crystal	system	theory	remark	E_ads of the molecule (negative = bound) [eV]
amorphous HfO₂ with 6.7 OH/nm²	trimethylindium adsorbed on a full inhibitor layer of butanethiol (bound by BuSH + OH* → C4H9S* + H2O; 3.3 per nm²), less one molecule per cell,, supercell area of 1.19 nm²	r²SCAN+rVV10	not checked against measurements; one patch of a glass that a learned potential made	-1.05
pristine TiN(100)	MoCl5 adsorbed on a full inhibitor layer of acetone (bound by acetone → C3H5O* + ½ H2; 3.4 per nm²), less one molecule per cell,, supercell area of 1.78 nm²	optB88-vdW//r²SCAN+rVV10	not checked against measurements	-3.80
AlN(0001), with NH2 on three in four of the top Al atoms and NH3 on the rest, carrying the product of Mo(MeCp)(CO)2(NO) → Mo(MeCp)(CO)(NO)* + CO	H2 adsorbed, supercell area of 1.00 nm²	optB88-vdW//r²SCAN+rVV10	not checked against measurements; the polar slab has an unscreened field	-0.15
bare Cu(111)	bis(ethylcyclopentadienyl)ruthenium adsorbed on a full inhibitor layer of butyl(dimethylamino)dimethylsilane (bound by SiMe2(nBu)(NMe2) → SiC8H20N* + ½ H2; 1.3 per nm²), less one molecule per cell,, 1.48 nm² cell	optB88-vdW//r²SCAN+rVV10	not checked against measurements	-1.23
hydroxylated (0001) face of hexagonal wurtzite ZnO with OH in bridging positions at 5.6 groups per nm²	bis(ethylcyclopentadienyl)ruthenium adsorbed on a full inhibitor layer of aniline (bound by aniline + OH* → C6H6N* + H2O; 4.9 per nm²), less one molecule per cell,, supercell area of 1.44 nm²	optB88-vdW//r²SCAN+rVV10	not checked against measurements; the polar slab has an unscreened field	-0.89
bare Mo(110)	MoO2Cl2 adsorbed on a full inhibitor layer of butyltrihydroxysilane (bound by Si(nBu)(OH)3 → SiC4H11O3* + ½ H2; 5.2 per nm²), 1.54 nm² cell	rev-vdW-DF2//r²SCAN+rVV10	not checked against measurements; includes a rearrangement of the surface; the adsorbed precursor is ionized, so this holds only at about one per cell; the reference layer relaxed to a lower form	-0.82
amorphous SiO₂ with 4.1 OH/nm²	bis(hexafluoroacetylacetonato)copper adsorbed on a full inhibitor layer of (dimethylamino)trimethylsilane (bound by SiMe3(NMe2) + H* → SiC3H9* + C2H7N; 2.8 per nm²), less one molecule per cell,, supercell area of 1.45 nm²	rev-vdW-DF2//r²SCAN+rVV10	not checked against measurements; one patch of a glass that a learned potential made; the slab has a lower form	-0.83
amorphous WO3 with 4.1 OH per nm² (a model of tungsten's native oxide), carrying the product of O-H* + RuCpEt(CO)2 → O-Ru(C5H5)(CO)2* + C2H6	H2 adsorbed, supercell area of 1.46 nm²	optB88-vdW//r²SCAN+rVV10	not checked against measurements; one patch of a glass that a learned potential made; the precursor's own reaction is doubtful	-0.12
Cu2O(100) with 5.6 bridging OH per nm² (a model of copper's native oxide)	HfCl4 adsorbed on a full inhibitor layer of acetylacetone (enol) (bound by Hacac + OH* → C5H7O2* + H2O; 2.8 per nm²), less one molecule per cell,, 1.43 nm² cell	optB88-vdW//r²SCAN+rVV10	not checked against measurements	-1.85
amorphous Al₂O₃ with 7.2 OH/nm²	MoOF4 adsorbed on a full inhibitor layer of acetic acid (bound by AcOH + OH* → C2H3O2* + H2O; 5.4 per nm²), supercell area of 1.11 nm²	rev-vdW-DF2//r²SCAN+rVV10	not checked against measurements; one patch of a glass that a learned potential made; the reference layer relaxed to a lower form; the slab has a lower form	-0.98
wurtzite CoO(0001) with 5.7 bridging OH per nm² (a model of native cobalt oxide)	tricarbonyl(trimethylenemethane)ruthenium adsorbed on a full inhibitor layer of aniline (bound by aniline + OH* → C6H6N* + H2O; 3.6 per nm²), less one molecule per cell,, supercell area of 1.40 nm²	r²SCAN+rVV10	not checked against measurements	-0.69
MoF₆-reacted amorphous MoO₃ (4.1 OH/nm², molybdenum native-oxide model), i.e. after O-H* + MoF₆ → O-MoF₅* + HF	H2 adsorbed, supercell area of 1.46 nm²	optB88-vdW//r²SCAN+rVV10	not checked against measurements; one patch of a glass that a learned potential made; the precursor's own reaction is doubtful	-0.11
bare W(110)	H2 adsorbed on a full inhibitor layer of benzenethiol (bound by PhSH → C6H5S* + ½ H2; 2.0 per nm²), 1.48 nm² cell	r²SCAN+rVV10	this method missed its lab check on layers' densities and losses	-0.07
amorphous Si₃N₄ surface with 4.3 NH₂ nm⁻² and 4.3 NH nm⁻²	tetrakis(dimethylamido)hafnium adsorbed on a full inhibitor layer of (3-aminopropyl)triethoxysilane (bound by APTES → SiC9H22NO3* + H*; 1.7 per nm²), supercell area of 1.16 nm²	rev-vdW-DF2//r²SCAN+rVV10	not checked against measurements; one patch of a glass that a learned potential made; the reference layer relaxed to a lower form; the slab has a lower form	-0.79
hydroxylated (0001) face of hexagonal La₂O₃ at an areal OH density of 10.0 nm⁻²	HfCl4 adsorbed on a full inhibitor layer of aniline (bound by aniline + OH* → C6H6N* + H2O; 3.3 per nm²), supercell area of 1.20 nm²	optB88-vdW//r²SCAN+rVV10	not checked against measurements; the slab has a lower form; the surface has many forms, and lower ones may exist	-0.75
clean Co(0001)	MoCl5 adsorbed on a full inhibitor layer of butanal (bound by butanal → C4H7O* + ½ H2; 6.1 per nm²), less one molecule per cell,, supercell area of 1.47 nm²	optB88-vdW//r²SCAN+rVV10	not checked against measurements; it binds more strongly between the inhibitors; the adsorbed precursor is ionized, so this holds only at about one per cell; the inhibitors move aside, over an unknown barrier; the reference layer relaxed to a lower form	-1.38
clean Ru(0001)	bis(cyclopentadienyl)cobalt adsorbed on a full inhibitor layer of bis(dimethylamino)dimethylsilane (bound by SiMe2(NMe2)2 → SiC6H17N2* + ½ H2; 1.9 per nm²), supercell area of 1.57 nm²	optB88-vdW//r²SCAN+rVV10	not checked against measurements	-0.86
bare C54 TiSi₂(001) surface	H2 adsorbed on a full inhibitor layer of butanethiol (bound by BuSH → C4H9S* + H*; 5.1 per nm²), supercell area of 1.57 nm²	r²SCAN+rVV10	this method missed its lab check on layers' densities and losses; the slab has a lower form	-0.03
Si(100) (2×1) reconstructed surface with every dimer atom capped by one Cl	tricarbonyl(trimethylenemethane)ruthenium adsorbed, supercell area of 1.18 nm²	rev-vdW-DF2//r²SCAN+rVV10	not checked against measurements	-0.32
clean (111) face of CoSi₂ exposing a Si-Co-Si triple layer	tetrakis(dimethylamido)hafnium adsorbed on a full inhibitor layer of (dimethylamino)trimethylsilane (bound by SiMe3(NMe2) → SiC5H14N* + H*; 2.7 per nm²), less one molecule per cell,, supercell area of 1.10 nm²	rev-vdW-DF2//r²SCAN+rVV10	not checked against measurements	-1.09
bare β-Mo2N(001)	HfCl4 adsorbed, supercell area of 1.44 nm²	optB88-vdW//r²SCAN+rVV10	not checked against measurements; its electronic state is in doubt; r2SCAN+rVV10's magnetism here may be an artefact; the slab has a lower form	-3.52
Si₀.₅Ge₀.₅(100)(2×1) at 1 ML H coverage (one H on each dimer atom)	Si3H8 adsorbed, supercell area of 1.22 nm²	optB88-vdW//r²SCAN+rVV10	not checked against measurements; one random arrangement of the alloy	-0.59
bare RuO2(110)	HfCl4 adsorbed on a full inhibitor layer of aniline (bound by aniline → C6H6N* + H*; 1.7 per nm²), less one molecule per cell,, 1.18 nm² cell	optB88-vdW//r²SCAN+rVV10	not checked against measurements; its electronic state is in doubt; r2SCAN+rVV10's magnetism here may be an artefact	-3.40
bare Rh(111)	MoO2Cl2 adsorbed, 0.99 nm² cell	rev-vdW-DF2//r²SCAN+rVV10	this method missed its lab check on desorption; its electronic state is in doubt; r2SCAN+rVV10's magnetism here may be an artefact	-1.80